Calculated properties

1. Sc2AlIn3Se6 (space group Cm): DFT (PBEsol) bulk modulus 47 GPa
2. YFeB$_{2}$O$_{6}$ (space group No. 148): PBEsol+SOC (remark: not the ground state) largest spin moment on one atom 4.054 μB, largest orbital moment on one atom, in size 0.018 μB
3. MgRh$_{5}$ (space group No. 155), at 12 GPa: r2SCAN+D3(BJ) density of states within about 0.2 eV of the Fermi level 1.262 states/eV per atom
4. SnTiS$_{2}$Se$_{2}$ (space group No. 156): rVV10 shear modulus (Hill average) 18.14 GPa, Young's modulus (Hill average) 46.63 GPa, elastic constant C11 109.0 GPa, elastic constant C12 31.98 GPa, elastic constant C13 15.09 GPa, elastic constant C33 36.17 GPa
5. Nb$_{3}$Ti$_{3}$Ge$_{2}$Si (space group No. 189): HSE06 hybrid DFT density of states within about 0.2 eV of the Fermi level 0.387 states/eV per atom
6. Al3PAs2 (space group P3m1), at 1.5 GPa: RS-DDH theoretical band gap 2.00 eV
7. NbRhSi (space group No. 216): DFT-LDA mean electron mass 0.16 m_e
8. PbCd3Se2S2 (space group C2): DFT (PBEsol) lowest optical phonon at the zone centre (negative if imaginary) 32.82 cm⁻¹, mean electronic relative permittivity 7.221, long-wavelength refractive index (mean over directions) 2.687
9. ordered Hf$_{0.5}$Zr$_{0.5}$TaN (space group No. 74): optB86b-vdW (remark: doubtful: it includes the strain energy of another functional's geometry) energy of mixing from ZrTaN and HfTaN in the P4/nmm structure 1.281 meV/atom
10. Sr$_{2}$Ag$_{3}$In (space group No. 8), at 3 GPa: r2SCAN meta-GGA longest distance from Ag to its first shell of neighbours 3.558 Å, change in volume -5.886 %
11. GaPSSe$_{3}$ (space group No. 1), +1.5% equibiaxial strain in (001), other strain components zero: r2SCAN meta-GGA static permittivity 8.6
12. Mg$_{3}$Pd$_{2}$Cu (space group No. 123): r2SCAN meta-GGA density 6.227 g/cm³, mean distance to the nearest neighbour 2.719 Å, lattice constant a 3.087 Å, lattice constant c 9.776 Å, mean distance from the Pd site to its 14 nearest neighbours 2.910 Å
13. Ag2WS4 (space group I-42m), +2% uniaxial strain along [100]: r2SCAN+rVV10 (remark: without LO-TO splitting) top optical phonon 452 cm-1
14. VPdS$_{2}$ (space group No. 187): PET-OMat-S (machine-learned potential) shear modulus (Hill average) 46.03 GPa, Young's modulus (Hill average) 120.7 GPa, elastic constant C11 141.6 GPa, elastic constant C12 51.90 GPa, elastic constant C13 69.43 GPa, elastic constant C33 404.2 GPa
15. CaIrAl$_{3}$ (space group No. 107): DFT-LDA density of states within about 0.2 eV of the Fermi level 0.532 states/eV per atom
16. LiAgGa$_{2}$Te$_{4}$ (space group No. 82), uniaxial strain ε = +3.6% along [110]: PET-OMat-S (machine-learned potential) (remark: without LO-TO splitting) top optical phonon 291 cm-1
17. Hf$_{3}$Si (space group No. 139): vdW-DF-cx density of states within about 0.2 eV of the Fermi level 0.761 states/eV per atom, mean Fermi velocity 3.533 10⁵ m/s
18. Cd$_{2}$BiSbO$_{6}$ (space group No. 148): HISS elastic constant C13 104.4 GPa, elastic constant C33 214.6 GPa, elastic constant C44 71.20 GPa, Poisson's ratio (Hill average) 0.305, longitudinal speed of sound in a polycrystal 5.703 km/s, transverse speed of sound in a polycrystal 3.021 km/s
19. Zr$_{2}$TiNi (space group No. 123): DFT (PBEsol) bulk modulus 125 GPa
20. LaIn2O4I (space group P4/mmm): HSE06 hybrid DFT lowest optical phonon at the zone centre (negative if imaginary) -66.07 cm⁻¹
21. In$_{2}$Al$_{4}$P$_{5}$Sb (space group No. 156): DFT (PBEsol) shear modulus (Hill average) 35.97 GPa, Young's modulus (Hill average) 92.50 GPa, elastic constant C11 126.1 GPa, elastic constant C12 47.56 GPa, elastic constant C13 39.80 GPa
22. ordered Mg$_{0.25}$Zn$_{0.25}$Cd$_{0.5}$Te$_{0.5}$Se$_{0.5}$ (space group No. 8): LAK (remark: doubtful: it includes the strain energy of another functional's geometry) energy of formation -0.80 eV/atom
23. SrSn$_{2}$Te$_{3}$ (space group No. 164): r2SCAN meta-GGA lattice constant a 4.594 Å, lattice constant c 11.33 Å, density 5.678 g/cm³, mean distance to the nearest neighbour 3.236 Å
24. ScCuSn (space group No. 186): r2SCAN-L density of states within about 0.2 eV of the Fermi level 0.187 states/eV per atom